Calculated properties

- LiLaZrTiO6 (P2/m): GGA-PBE mean bond length between the Li site and its 8 nearest neighbours 2.684 Å